Simulation summary

tantalum nitride (Ta2N) (P-31m), titanium impurity atoms dissolved, element-rich limits at μi = μi(pure element) or where a vacancy formation energy reaches zero, other compounds neglected / r2SCAN (remark: this method missed its lab check) / equilibrium activation energy Q for diffusion via Ta vacancies in the Ta-rich limit, measured from its lowest-energy site: 6.12 eV / equilibrium Ea for Ta-vacancy-assisted diffusion from the ground-state site, N-rich: 4.58 eV